Computed values

Within PBE0-D3(BJ)//ωB97X-D3(BJ), the gas-phase dissociative ionization e⁻ + TiCl3(SMe) → TiCl2(SMe)⁺ (rearranged) + Cl + 2 e⁻ (remark: not checked against measurements) is found to have a 0 K thermochemical limit for the reaction of 12.12 eV.